DFT results

| crystal | space group | case | method | remark | result |
|---|---|---|---|---|---|
| α-Al2O3 | R-3c | Cl on O's site next to Ga on Al's site, in its lowest form at each charge | DFT-HSE06 | the supercell may bias an open shell's anisotropy; a charge isn't stable at this strain; not checked against measurements | ε(+2/+1) − E$_{VBM}$ at ΔV/V = -1.5% (hydrostatic) -0.030 eV; (+2/+1) charge transition level above the VBM at -2% biaxial strain in the (001) plane -0.147 eV |
| wurtzite gallium nitride | P6$_3$mc, #186 | $\mathrm{Ca_{Ga}}$–$\mathrm{Li_{i}}$ center, ground-state structure at each charge state q | DFT-HSE06 | not checked against measurements | ε(+1/0) − E$_{VBM}$ at ΔV/V = -1.5% (hydrostatic) 0.311 eV; ε(+1/0) − E$_{VBM}$ at ΔV/V = +1.5% (hydrostatic) 0.268 eV; (+1/0) charge transition level above the VBM at -2% biaxial strain in the (001) plane 0.249 eV; (+1/0) charge transition level above the VBM at +2% biaxial strain in the (001) plane 0.180 eV; thermodynamic transition level (+1/0) relative to the valence band maximum, uniaxial stress along [100] giving -1% strain, energetically preferred orientation 0.259 eV; thermodynamic transition level (+1/0) relative to the valence band maximum, uniaxial stress along [100] giving +1% strain, energetically preferred orientation 0.265 eV |
| 4H-SiC | P63mc | As on Si's site next to vanadium (V, which isn't a vacancy) on Si's site, in its lowest form at each charge | DFT-HSE06 | not checked against measurements | ε(+1/0) − E$_{VBM}$ at ΔV/V = -1.5% (hydrostatic) 1.606 eV; ε(+1/0) − E$_{VBM}$ at ΔV/V = +1.5% (hydrostatic) 1.506 eV; (+1/0) charge transition level above the VBM at -2% biaxial strain in the (001) plane 1.598 eV; (+1/0) charge transition level above the VBM at +2% biaxial strain in the (001) plane 1.347 eV; thermodynamic transition level (+1/0) relative to the valence band maximum, uniaxial stress along [100] giving -1% strain, energetically preferred orientation 1.522 eV; thermodynamic transition level (+1/0) relative to the valence band maximum, uniaxial stress along [100] giving +1% strain, energetically preferred orientation 1.506 eV |
| monoclinic HfO2 | P21/c | C on O's site next to La on Hf's site, in its lowest form at each charge | DFT-HSE06 | the supercell may bias an open shell's anisotropy; its two charges lie on unlike sites or axes; not checked against measurements | ε(-1/-2) − E$_{VBM}$ at ΔV/V = -1.5% (hydrostatic) 3.755 eV; ε(-1/-2) − E$_{VBM}$ at ΔV/V = +1.5% (hydrostatic) 3.621 eV; (-1/-2) charge transition level above the VBM at +2% biaxial strain in the (001) plane 3.445 eV; CTL (-1/-2) referenced to the valence band edge at -1% strain, uniaxial loading along [100] 3.789 eV; CTL (-1/-2) referenced to the valence band edge at +1% strain, uniaxial loading along [100] 3.562 eV |